Compound; Symmetry; Theory; Remark; Result; expt.
Sr3SnS4; R3m; DFT-r2SCAN; -; "hole mass in the heaviest direction 0.25 mₑ; holes' distance to the next band at their edge 2.61 eV; electrons' least distance to the next band, among the states near their edge 0.01 eV; holes' least distance to the next band, among the states near their edge 2.48 eV; distance from the electrons' edge to the other spin's 0.00 eV; distance from the holes' edge to the other spin's 0.00 eV"; -
BeTe₃Zn₂; No. 44; DFT-r2SCAN; -; "hole mass in the heaviest direction 1.821 mₑ; holes' distance to the next band at their edge 0.08 eV; complexity factor of the electrons 10.4"; -
CdGeP₂ (cadmium germanium phosphide); No. 33; DFT-r2SCAN; -; "hole mass in the heaviest direction 1.21 mₑ; holes' distance to the next band at their edge 0.17 eV; electrons' least distance to the next band, among the states near their edge 0.11 eV; holes' least distance to the next band, among the states near their edge 0.09 eV; distance from the electrons' edge to the other spin's 0.00 eV; distance from the holes' edge to the other spin's 0.00 eV"; -
inverse spinel magnesium gallate; No. 74; DFT-r2SCAN; -; "hole mass in the heaviest direction 16.33 mₑ; holes' distance to the next band at their edge 0.15 eV; electrons' least distance to the next band, among the states near their edge 2.60 eV; holes' least distance to the next band, among the states near their edge 0.07 eV"; -
BiMo₂O₈Tl; No. 49; DFT-r2SCAN; -; "hole mass in the heaviest direction 14.98 mₑ; holes' distance to the next band at their edge 0.27 eV; electrons' least distance to the next band, among the states near their edge 0.11 eV; holes' least distance to the next band, among the states near their edge 0.17 eV; distance from the electrons' edge to the other spin's 0.00 eV; distance from the holes' edge to the other spin's 0.00 eV"; -
BiLi₅O₅; No. 12; DFT-r2SCAN; -; "hole mass in the heaviest direction 4.95 mₑ; holes' distance to the next band at their edge 0.60 eV; electrons' least distance to the next band, among the states near their edge 3.14 eV; holes' least distance to the next band, among the states near their edge 0.11 eV"; -
BaCuSbSe3; P21/m; a calculation of effective masses (r²SCAN on HSE06's structure, without spin-orbit coupling); or more; hole mass in the heaviest direction 50 mₑ; -
rock-salt YN; Fm-3m; r²SCAN+rVV10; -; "hole mass in the heaviest direction 0.50 mₑ; holes' distance to the next band at their edge 0.00 eV; electrons' least distance to the next band, among the states near their edge 5.00 eV; holes' least distance to the next band, among the states near their edge 0.00 eV; limited density-of-states mass of the electrons 0.63 mₑ"; -
ClPbSeTl; No. 123; r²SCAN+rVV10; -; "hole mass in the heaviest direction 0.63 mₑ; holes' distance to the next band at their edge 0.56 eV; electrons' least distance to the next band, among the states near their edge 0.33 eV; holes' least distance to the next band, among the states near their edge 0.47 eV; distance from the electrons' edge to the other spin's 0.00 eV; distance from the holes' edge to the other spin's 0.00 eV"; -
Zn₂GeO₄ (zinc germanate); No. 55; DFT-r2SCAN; -; "hole mass in the heaviest direction 17.255 mₑ; holes' distance to the next band at their edge 0.05 eV"; -
KCdAs; P4/nmm; r²SCAN+rVV10; -; "hole mass in the heaviest direction 43.41 mₑ; holes' distance to the next band at their edge 0.00 eV; electrons' least distance to the next band, among the states near their edge 0.26 eV; holes' least distance to the next band, among the states near their edge 0.00 eV; distance from the electrons' edge to the other spin's 0.00 eV; distance from the holes' edge to the other spin's 0.00 eV"; -
As₃GaSiZn; No. 8; r²SCAN+rVV10; -; "hole mass in the heaviest direction 14.15 mₑ; holes' distance to the next band at their edge 0.36 eV; electrons' least distance to the next band, among the states near their edge 0.90 eV; holes' least distance to the next band, among the states near their edge 0.29 eV; distance from the electrons' edge to the other spin's 0.00 eV; distance from the holes' edge to the other spin's 0.00 eV"; -
AuCrS₂; No. 166; r²SCAN+rVV10; -; "hole mass in the heaviest direction 0.82 mₑ; holes' distance to the next band at their edge 0.00 eV; electrons' least distance to the next band, among the states near their edge 0.56 eV; holes' least distance to the next band, among the states near their edge 0.00 eV"; -
orthorhombic zinc germanium nitride; No. 33; DFT-r2SCAN; -; "hole mass in the heaviest direction 2.41 mₑ; holes' distance to the next band at their edge 0.06 eV; electrons' least distance to the next band, among the states near their edge 2.43 eV; holes' least distance to the next band, among the states near their edge 0.00 eV"; -
boron oxide-II; -; DFT-r2SCAN; -; "hole mass in the heaviest direction 5.10 mₑ; holes' distance to the next band at their edge 0.26 eV; electrons' least distance to the next band, among the states near their edge 0.65 eV; holes' least distance to the next band, among the states near their edge 0.00 eV; distance from the electrons' edge to the other spin's 0.00 eV; distance from the holes' edge to the other spin's 0.00 eV"; -
HgGeSe3; C222; r²SCAN+rVV10; -; "hole mass in the heaviest direction 1.81 mₑ; holes' distance to the next band at their edge 0.30 eV; electrons' least distance to the next band, among the states near their edge 0.98 eV; holes' least distance to the next band, among the states near their edge 0.23 eV"; -
PbS; Cmcm; r²SCAN+rVV10; -; "hole mass in the heaviest direction 1.87 mₑ; holes' distance to the next band at their edge 0.77 eV; electrons' least distance to the next band, among the states near their edge 2.00 eV; holes' least distance to the next band, among the states near their edge 0.54 eV"; PbS (halite, Fm-3m): hole mass = 0.1 m_e (density-of-states)
half-Heusler IrSbZr; -; DFT-r2SCAN; -; "hole mass in the heaviest direction 0.59 mₑ; holes' distance to the next band at their edge 0.00 eV; electrons' least distance to the next band, among the states near their edge 0.11 eV; holes' least distance to the next band, among the states near their edge 0.00 eV"; -
double perovskite Sr2AlTaO6; Fm-3m; r²SCAN+rVV10; -; "hole mass in the heaviest direction 1.78 mₑ; holes' distance to the next band at their edge 0.00 eV; electrons' least distance to the next band, among the states near their edge 0.00 eV; holes' least distance to the next band, among the states near their edge 0.00 eV; distance from the electrons' edge to the other spin's 0.00 eV; distance from the holes' edge to the other spin's 0.00 eV"; -
orthorhombic bismuth metasilicate; No. 36; DFT-r2SCAN; -; "hole mass in the heaviest direction 5.30 mₑ; holes' distance to the next band at their edge 0.57 eV; electrons' least distance to the next band, among the states near their edge 0.92 eV; holes' least distance to the next band, among the states near their edge 0.44 eV"; -
Ag2SrSiSe4; I222; DFT-r2SCAN; -; "hole mass in the heaviest direction 0.659 mₑ; holes' distance to the next band at their edge 1.74 eV"; -
Br₅In₄Rb; No. 123; r²SCAN+rVV10; -; "hole mass in the heaviest direction 3.55 mₑ; holes' distance to the next band at their edge 0.63 eV; electrons' least distance to the next band, among the states near their edge 0.96 eV; holes' least distance to the next band, among the states near their edge 0.43 eV"; -
FeKSe₂; No. 12; DFT-r2SCAN; -; "hole mass in the heaviest direction 5.285 mₑ; holes' distance to the next band at their edge 0.24 eV"; -
chalcopyrite silver gallium selenide; -; r²SCAN+rVV10; -; "hole mass in the heaviest direction 0.84 mₑ; holes' distance to the next band at their edge 0.27 eV; electrons' least distance to the next band, among the states near their edge 1.76 eV; holes' least distance to the next band, among the states near their edge 0.20 eV"; -
Bi₂KS₄Tl; No. 74; r²SCAN+rVV10; -; "hole mass in the heaviest direction 0.23 mₑ; holes' distance to the next band at their edge 0.20 eV; electrons' least distance to the next band, among the states near their edge 0.08 eV; holes' least distance to the next band, among the states near their edge 0.17 eV; greatest mass of either carrier in any direction 0.56 mₑ"; -
CrLiTe₂; No. 164; r²SCAN+rVV10; -; "hole mass in the heaviest direction 1.18 mₑ; holes' distance to the next band at their edge 0.26 eV; electrons' least distance to the next band, among the states near their edge 0.18 eV; holes' least distance to the next band, among the states near their edge 0.00 eV"; -
kyawthuite (bismuth antimonate); -; DFT-r2SCAN; -; "hole mass in the heaviest direction 9.99 mₑ; holes' distance to the next band at their edge 0.26 eV; electrons' least distance to the next band, among the states near their edge 0.74 eV; holes' least distance to the next band, among the states near their edge 0.10 eV"; -
AsIMg₂; No. 166; r²SCAN+rVV10; -; "hole mass in the heaviest direction 15.49 mₑ; holes' distance to the next band at their edge 0.00 eV; limited density-of-states mass of the electrons 0.60 mₑ"; -
HgZnI4; I-4; DFT-r2SCAN; -; "hole mass in the heaviest direction 1.14 mₑ; holes' distance to the next band at their edge 0.06 eV; electrons' least distance to the next band, among the states near their edge 1.56 eV; holes' least distance to the next band, among the states near their edge 0.00 eV; distance from the electrons' edge to the other spin's 0.00 eV; distance from the holes' edge to the other spin's 0.00 eV"; -
Br₂IInPb; No. 2; DFT-r2SCAN; -; "hole mass in the heaviest direction 1.41 mₑ; density-of-states mass of the holes 1.34 mₑ; holes' distance to the next band at their edge 0.46 eV; holes' least distance to the next band, among the states near their edge 0.22 eV; ratio of the heavier carrier's mean mass to the lighter one's 1.01; mean mass of the heavier carrier 0.87 mₑ"; -
BaKP; No. 216; r²SCAN+rVV10; -; "hole mass in the heaviest direction 1.71 mₑ; holes' distance to the next band at their edge 0.00 eV; electrons' least distance to the next band, among the states near their edge 1.25 eV; holes' least distance to the next band, among the states near their edge 0.00 eV; complexity factor of the holes 12.5"; -
BaSe₂Tl₂; No. 166; r²SCAN+rVV10; -; "hole mass in the heaviest direction 0.41 mₑ; holes' distance to the next band at their edge 1.21 eV; electrons' least distance to the next band, among the states near their edge 0.57 eV; holes' least distance to the next band, among the states near their edge 1.10 eV; distance from the electrons' edge to the other spin's 0.00 eV; distance from the holes' edge to the other spin's 0.00 eV"; -